formula; space group; method; density of states within about 0.4 eV of the Fermi level [states/eV per atom]
Ba2Mg4AgAuSi2; Amm2; r2SCAN+rVV10; 0.407